Calculated properties

crystal; case; theory; remark; result
a 3-atom W cluster on Al(111); lowest form found, unreacted with the surface; RPBE; "the same calculation in r2SCAN+rVV10 missed its lab check; includes a reaction with the surface"; ΔE for detaching one adatom to infinite separation on the surface 2.39 eV
In2O3 in the amorphous state; "O atom (bonded to 4 In; 3.06 Å from the defect) (the lower in coupling of 2 such) at an O vacancy holding two H (charge 0; as two H on metals; the missing O was bonded to 4 In; nearest metals In at 2.1 Å, In at 2.4 Å, In at 2.7 Å, In at 2.8 Å and In at 3.5 Å)"; HSE06 on r2SCAN geometries; "such values missed their lab check; a learned potential made the glass; includes a lasting rearrangement of the glass; the sign means little, as η is near 1"; ¹⁷O quadrupole coupling C_Q (eQV_zz/h) 1.53 MHz
isolated neutral N–Pd diatomic system; lowest electronic state found, spin-unrestricted; scalar-relativistic r2SCAN; -; "⟨S²⟩ at 0.45 Å 3.76; ⟨S²⟩ at 0.5 Å 3.76; ⟨S²⟩ at 0.6 Å 0.77; ⟨S²⟩ at 0.7 Å 0.76; ⟨S²⟩ at 0.8 Å 0.76; ⟨S²⟩ at 0.9 Å 0.76"
InGaZnO4 in the amorphous state; "In atom (bonded to 6 O; 3.88 Å from the defect) at an O vacancy holding two H (charge +2; as one H on metal and a hydroxyl; the missing O was bonded to 1 Ga and 3 Zn; nearest metals Zn at 1.8 Å, Zn at 1.9 Å, Zn at 2.7 Å, Ga at 3.1 Å and In at 3.4 Å)"; DFT-r2SCAN; "such values missed their lab check, which had only other elements; a learned potential made the glass; the sign means little, as η is near 1"; "¹¹⁵In nuclear quadrupole coupling constant (C_Q) 158 MHz; asymmetry parameter η of the electric field gradient tensor 0.97"
Si-Si scission by F⁻(aq) (Si model cluster: Si(SiH3)2(OH)-SiH3); 2 further explicit waters, etchant at 1 mol/L, associative path; ωB97M-V/SMD//B3LYP-D4; "this method missed its lab check; in ωB97M-V/SMD it lies below a neighboring minimum, so is no barrier from that side"; Gibbs energy ΔG of transition state 3 (hydrogen transfer step) with respect to infinitely separated reactants at 25 °C 37.9 kJ/mol
W(110) (clean surface); "surface W atom (bonded to 2 H and 10 W; level with the adsorbate-free surface's top heavy atom) beside the adsorbed product of the step H2 → H* + H* (H2 dissociates at a bond to H), coverage 0.88 per nm²"; PBEsol ΔSCF on r2SCAN+rVV10 geometries; "its lab check passed, but had no case like this; the product may have lower forms"; "W 4f7/2 core-level binding energy (CLBE, Fermi-level reference, aligned to one measured peak) 31.25 eV; W 4f7/2 binding energy shift relative to the substrate peak -0.14 eV"
amidinate ligand loss Al(Me-amd)I2* → AlI2* + Me-amd* on mixed Al/Ir-terminated IrAl(110); Me-amd: N,N'-dimethylacetamidinate; harmonic transition-state theory on RPBE//rev-vdW-DF2; -; "log10 of the reverse rate constant in s⁻¹ at 300 °C, per site at unit coverages 10.3; log10 of the fraction of gas-phase collisions with the surface that lead to reaction at 300 °C -6.0"
Cu(111) (clean surface); O atom (bonded to C, and to Cu of the surface) of intact adsorbed tBuCOOH, coverage 1.14 per nm²; r2SCAN ΔSCF on r2SCAN+rVV10 geometries; its lab check passed, but had no case like this; O 1s core-level binding energy (CLBE, Fermi-level reference, aligned to one measured peak) 532.12 eV